Simulation summary

PtTe, 2D slab, two layers, turned 180°, Te over Pt
functional: DFT-LDA
electronic DOS in a window of about ±0.2 eV centered on the Fermi energy: 0.515 states/eV per atom
bilayer E<sub>bind</sub> per unit area: 0.613 J/m²